Rb₃Na₂MgF₉ in P3̄m1, no. 164 by HSE06 => theoretical gap of one spin 9.16 eV
Rb₂PuZrTe₄ in P2/m, no. 10 by HSE06 => theoretical gap of one spin 1.84 eV
AgNiBr₄ in P2/m, no. 10 by HSE06 => theoretical gap of one spin 4.78 eV
Ca₂Mn₂O₅ in Cm, no. 8 by HSE06 => theoretical gap of one spin 4.37 eV
Cs₂MgZn₃F₁₂ in R3̄m, no. 166 by HSE06 => theoretical gap of one spin 8.31 eV
Nb₂(PO₄)₃ in Pbcn, no. 60 by HSE06 => theoretical gap of one spin 5.21 eV
K₃Be₂Cl₈ in R3̄m, no. 166 by HSE06 => theoretical gap of one spin 7.32 eV
Ba2HfIrO6 in Fm-3m by HSE06 => theoretical gap of one spin 4.07 eV